First-principles data

r²SCAN+D3(BJ) gives monoclinic ordered Na0.5Li0.5N3 in P2/m, monoclinic a hole mass (harmonic mean over directions) of 2.003 m_e.